Calculated properties

## In2PbHfO4 [P-3m1]
DFT (r2SCAN) results
remark: doubtful: it relaxed to a cell whose proportions differ from the given one's by over 8%
ΔHf: -1.73 eV atom⁻¹

## CaTi4Se8 [R-3m]
r²SCAN+rVV10 results
remark: doubtful: it includes the strain energy of another functional's geometry
ΔHf: -1.47 eV atom⁻¹

## Mg4Zn3O7 [#166]
DFT (PBEsol) results
remark: doubtful: it includes the strain energy of another functional's geometry
ΔHf: -2.16 eV atom⁻¹

## Sn2Si2CGe3 [#160]
SCAN results
ΔHf: 0.53 eV atom⁻¹

## Ge3N4 (germanium(IV) nitride) [#159]
PBE+D3 results
remark: doubtful: it includes the strain energy of another functional's geometry
ΔHf: 0.01 eV atom⁻¹
measured: Ge3N4 (phase not stated): formation enthalpy -15.1 kcal/mol (298 K)

## TiAlCu2 [#99]
DFT (PBEsol) results
ΔHf: -0.20 eV atom⁻¹

## Pt3Ni5Si8 [#8]
PET-OMat-S (machine-learned potential) results
ΔHf: -0.54 eV atom⁻¹

## TiMoAl6 [Cmmm]
PBEsol+SOC results
remark: doubtful: it includes the strain energy of another functional's geometry
ΔHf: -0.37 eV atom⁻¹

## TiCo6Ge6 [#191]
DFT (PBE) results
remark: doubtful: it includes the strain energy of another functional's geometry
ΔHf: -0.27 eV atom⁻¹

## Pb2GaNbO6 [P4/mmm]
DFT (PBEsol) results
ΔHf: -1.95 eV atom⁻¹

## Nb4BCTe2 [#164]
DFT (r2SCAN) results
remark: doubtful: it includes the strain energy of another functional's geometry
ΔHf: -0.47 eV atom⁻¹

## Ge2SnS2Te [#44]
PET-OMat-S (machine-learned potential) results
ΔHf: -0.20 eV atom⁻¹

## ZrSiO4 (zirconium orthosilicate) [#69]
DFT (PBEsol) results
remark: doubtful: it includes the strain energy of another functional's geometry
ΔHf: -2.94 eV atom⁻¹
measured: ZrSiO4 (phase not stated): formation enthalpy -2023.8 kJ/mol (298 K)

## Ge3NiP3 [#4]
DFT (PBE) results
ΔHf: -0.14 eV atom⁻¹

## PdNiGe2 [Pmc21]
RPBE results
remark: doubtful: it includes the strain energy of another functional's geometry
ΔHf: -0.19 eV atom⁻¹

## Cs2AgYCl6 [#123]
DFT (PBEsol) results
ΔHf: -1.86 eV atom⁻¹